DFT results

| Crystal | Symmetry | System | Theory | Result | experiment |
|---|---|---|---|---|---|
| titanium nitride Ti₄N | No. 221 | - | DFT-r2SCAN | average volume per atom 14.4 Å3/atom | - |
| aluminum antimonide AlSb | No. 136 | -0.5% uniaxial strain along [110] | DFT-HSE06 | computed band gap 1.30 eV | unstrained AlSb (sphalerite, F-43m): band gap 1.58 eV (300 K, indirect) |
| ordered InSe₀.₇₅S₀.₂₅ | No. 6 | - | rVV10 | formation energy per atom -0.51 eV atom⁻¹ | - |
| tantalum boride Ta₃B₂ | No. 127 | - | DFT-r2SCAN | electrical resistivity at 300 K 9.2 μΩ cm | - |